formula	symmetry	theory	result
Sr3LaNi2O8	Amm2	r²SCAN+U	nearest neighbours (Ni–O) 1.91 Å; nearest neighbours (La–O) 2.42 Å; nearest neighbours (Sr–O) 2.47 Å
Bi2MnRhO8	Cmmm	r²SCAN	electrons per atom (filled shells, Rh 4d) 7.2; band centre from the Fermi level (filled shells, Rh 4d) -2.58 eV; electrons per atom (filled shells, O 2p) 4.9; band centre from the Fermi level (filled shells, O 2p) -4.05 eV
LiAcOI2	P4/nmm	r²SCAN shifted to the HSE06 gap + spin-orbit coupling	onset of direct absorption at 1 per μm 4.79 eV; calculated onset above band gap 0.85 eV; onset of direct absorption at 10 per μm 5.24 eV; direct absorption at 589 nm 0.00 per μm; efficiency of an ideal solar cell 0.5 μm thick by direct absorption 0.0 %
Zr10In3Bi3	P-62m	r²SCAN	volume 23.3 Å³ per atom
ordered K2Sn0.5Si0.5S3	P1	r²SCAN+rVV10	mean electron mass 1.30 electron masses
Ag3Bi4S8	C2/m	r²SCAN	colour CIELAB (L*) 72; colour CIELAB (a*) 0.00; colour CIELAB (b*) -2; colour CIELAB (C*) 2
Ca3Au4In2Ga2	P-3m1	r²SCAN	absorption of a small sphere in water (400 to 700 nm) 17 μm²/μm³; absorption of a small sphere in water (700 to 1350 nm) 6.2 μm²/μm³
Co2(TeO3)Cl2	P21/m	r²SCAN+U+rVV10	electron mass within layers 14 m_e; electron density of states mass 17 m_e; effective density of conduction states at 300 K 1.7e+21 per cm³; distance to the next conduction band of its spin 0.00 eV; hole mass 3.1 m_e; hole mass within layers 2.6 m_e
Sr2Ag2ZrS5	C2/m	r²SCAN shifted to the HSE06 gap	refractive index at 589 nm (along a) 2.70; refractive index at 589 nm (along b) 2.86; refractive index at 589 nm (perpendicular to the ab plane) 3.11
Y2Cu4AlSi3	P-4m2	r²SCAN	permittivity at 633 nm (ε1) 2.6; permittivity at 633 nm (ε2) 17
Ti8GeBi2	C2/m	r²SCAN	nearest neighbours (Ti–Ge) 2.66 Å; nearest neighbours (Ti–Ti) 2.69 Å; nearest neighbours (Ti–Bi) 2.84 Å
SrNiRhSi2	I-4m2	r²SCAN	density 5.86 g/cm³